First-principles data

When Dy5Au2Sb (space group I4/mcm) is calculated with DFT-r2SCAN, the 5d-projected electron count per Dy site in the occupied bands is 2.1, the centroid of the occupied Dy 5d PDOS (E_F = 0) is -1.94 eV, the 5d-projected electron count per Au site in the occupied bands is 9.5, the centroid of the occupied Au 5d PDOS (E_F = 0) is -5.24 eV, the 5s-projected electron count per Sb site in the occupied bands is 1.5 and the centroid of the occupied Sb 5s PDOS (E_F = 0) is -9.81 eV.

We ran DFT-HSE06 on Ba2PaN3 (space group C2/m) and found that its theoretical min. direct gap is 1.44 eV, its theoretical E_g^SOC is 1.28 eV and its theoretical direct gap E_g,dir with spin-orbit coupling included is 1.29 eV.

We ran DFT-r2SCAN on NbTiC (space group P3m1, #156) and found that its magnetic moment on the titanium atom is 0.19 μB and its magnetic moment on the niobium atom is 0.10 μB.

When InMoS2 (space group P63/mmc) is calculated with r²SCAN+rVV10, the size of the Mo NMR quadrupolar coupling C_Q is 2.98 MHz, the highest Mo NQR frequency is 0.893 MHz, the zz component of the S electric-field-gradient tensor in its principal axis system is -2.90 ×10²¹ V/m², the electric field gradient asymmetry η at the sulfur nucleus is 0.00, the size of the S NMR quadrupolar coupling C_Q is 4.87 MHz and the highest S NQR frequency is 2.44 MHz.

We ran r²SCAN+rVV10 on C16H26N2O7 (space group P1, #1) and found that its volume is 8.2 Å³/atom.

We ran r²SCAN+rVV10 on C15H9Cl2NO3 (space group P-1, #2) and found that its VB1–VB2 splitting is 0.08 eV.

We ran DFT-r2SCAN on Ca3Mg (space group Pm-3m) and found that its formation energy from the elements is -0.01 eV per atom.

When Ga4ZnAg4 (space group I4/mmm, #139) is calculated with DFT-r2SCAN, the formation energy from the elements is 0.06 eV per atom.

We ran r²SCAN+U on Na3NiIn2O6 (space group C2/m) and found that its net magnetization is 0.00 Bohr magnetons per atom.

When Pu2C3-type Gd2C3 is calculated with DFT-r2SCAN, the net magnetization is 0.00 Bohr magnetons per atom.

We ran DFT-r2SCAN on IrRuSrP2 (space group I-4m2, #119) and found that its strontium 4d density of states at the Fermi energy per eV per strontium atom is 0.34, its ruthenium 4d density of states at the Fermi energy per eV per ruthenium atom is 0.32, its iridium 5d density of states at the Fermi energy per eV per iridium atom is 0.20 and its phosphorus 3p density of states at the Fermi energy per eV per phosphorus atom is 0.19.

We ran DFT-r2SCAN on Au6In2Si (space group R-3m) and found that its gold 5d density of states at the Fermi energy per eV per gold atom is 0.087, its indium 5s density of states at the Fermi energy per eV per indium atom is 0.13, its indium 5p density of states at the Fermi energy per eV per indium atom is 0.41 and its silicon 3p density of states at the Fermi energy per eV per silicon atom is 0.31.